Calculated properties

α-quartz SiO2 (space group P3221), Al–Ga complex (AlSi–GaSi), charge -1, spin 1/2, about C1 symmetry, nucleus: O with 1 Al at 1.82 Å and 1 Ga at 1.90 Å, with the most spin; PBEsol on HSE06 geometries; isotropic ¹⁷O hyperfine coupling a: -24.4 MHz; axial ¹⁷O hyperfine coupling b (A∥ = a + 2b): -106 MHz; quadrupole coupling eQVzz/h of ¹⁷O: -11.1 MHz; net spin on the atom (in its Voronoi cell): 0.729 electrons
H_i point defect near the interface of a-La2O3 on a-SiO2, 3.5 Å deep in the amorphous SiO2 measured from interface #2, number of bonds: 1 to O for charge +1 e, 1 to Si for charge -1 e; DFT-r2SCAN (remark: one site in one model; one charge is only metastable; not converged with the cell's size; its depth differs with its charge; the same calculation in HSE06 missed its lab check); transition level above valence band of amorphous La2O3 (+1/0): 4.46 eV
one W adatom on the Cu(111) surface biaxially compressed by 3%; transition-state theory on r²SCAN+rVV10 (remark: not checked against measurements; only a scale, as the barrier is under 3 kT); rate per path of hopping in the easiest direction (25 °C): 4.5e+11 s⁻¹; rate per path of hopping in the easiest direction (100 °C): 5.4e+11 s⁻¹; rate per path of hopping in the easiest direction (250 °C): 6.7e+11 s⁻¹; rate per path of hopping in the easiest direction (400 °C): 7.6e+11 s⁻¹
Si at an W site in a-W39Si23N38, site-averaged; RPBE on r²SCAN geometries (remark: not checked against measurements; a learned potential made the glass); substitution energy (against bulk Si and bulk W): 0.20 eV
amorphous Ga-Zn oxide (Ga:Zn = 1:2), O atom (bonded to 1 Ga and 2 Zn at 1.81 to 2.00 Å), defect-free, quenched sample 5; r²SCAN with semicore states (remark: such values missed their lab check; a learned potential made the glass; the sign means little, as η is near 1); quadrupole coupling C_Q of ¹⁷O: -4.84 MHz
amorphous In2O3 (a-In2O3), O atom (neighbours In at 2.01 Å (which has 6 O), In at 2.10 Å (5 O), In at 2.14 Å (6 O)), undefected host, quenched structure no. 5; HSE06 ΔSCF on r²SCAN geometries (remark: not checked against measurements; a learned potential made the glass); core-level O 1s binding-energy shift (relative to its element's mean in the defect-free film): -0.08 eV
wurtzite AlN (space group P63mc), C on N's site next to Ti on Al's site, charge 0, C3v symmetry; RPBE at r²SCAN's lattice; bond length C-Ti (at the defect): 1.903 Å
am-InGaZnO4 with a surface OH concentration of 6.9 per nm², Cl atom (in BClHO; bonded to B; accepting an H bond from O) of the adsorbed product of the step O-BCl2* + H2O → O-BCl(OH)* + HCl (earlier: BCl3 binds at O-H and loses Cl as HCl), 0.86 nm⁻² coverage; PBEsol ΔSCF on r²SCAN+rVV10 geometries (remark: its lab check passed, but had no case like this; one small patch, and a learned potential made the glass; the surface is metastable, as it has a lower form; the product may have lower forms); core-level Cl 2p3/2 binding energy (from the vacuum level of the adsorbate-free surface, calibrated to one measured line): 204.26 eV
reaction Rh(EtCp)(chd)* → Rh(chd)* + (EtCp)* on Rh(111) precovered with 7.6 O per nm², 1.57 nm² cell, chd: 1,3-cyclohexadiene; harmonic transition-state theory on optB88-vdW//rev-vdW-DF2 (remark: the same calculation in rev-vdW-DF2 missed its lab check on clean surfaces' barriers; the layer rearranges into a lower form than its reference; includes a transfer of charge that depends on the cell, and is probably overstated; the layer has a lower arrangement that the search missed; counts from the reactant's rearranged layer; the top may be too high, as its layer is in a higher form than the reactant's; the search may have missed a lower arrangement of the layer; DFT didn't follow the whole path; may be too fast, as any rise to the separated fragments isn't counted); log10 of the forward rate constant in s⁻¹ (200 °C): -1.1; log10 of the forward rate constant in s⁻¹ (300 °C): 1.1; log10 of the forward rate constant in s⁻¹ (400 °C): 2.7
bare α-Al2O3(1-102), surface Al atom (bonded to 5 O, and to O of the adsorbate; 0.3 Å below the adsorbate-free surface's top heavy atom; one of 2 alike) beside intact adsorbed acetylacetone (enol), coverage 0.82 per nm²; HSE06 ΔSCF on r²SCAN+rVV10 geometries (remark: its calibration, in a metal, may not carry over; at best metastable, as a reacted form is lower); core-level Al 2p3/2 binding energy (from the vacuum level of the adsorbate-free surface, calibrated to one measured line): 79.24 eV
bare (010) surface of NiSi (space group Pnma, b < a and b < c), surface Ni atom (bonded to 5 Si, and to Ta of the adsorbate; level with the adsorbate-free surface's top heavy atom) beside reacted Ta(NMe2)5 (split into C8H24N4Ta (on Ni and Si) and C2H6N (on Ni and Si)), 0.44 nm⁻² coverage; PBEsol ΔSCF on r²SCAN+rVV10 geometries (remark: its lab check passed, but had no case like this; the thin slab distorts; the surface is metastable, as it has a lower form; its calibration, in a metal, may not carry over; other products may be lower); core-level Ni 2p3/2 binding energy (from the Fermi level, calibrated to one measured line): 853.29 eV
GaF3(01-12) at its fivefold site, ligand transfer F* + SiCl3(CH3) → Cl* + SiFCl2(CH3), which hands Cl to a top Ga atom (originally bonded to 5 F), 2.01 nm² cell; ωB97M-V//r²SCAN+rVV10 (remark: not checked against measurements); adsorption energy before reaction (negative if bound): -0.85 eV; reaction energy (from the separated reactants to the adsorbed products, before desorption): -1.45 eV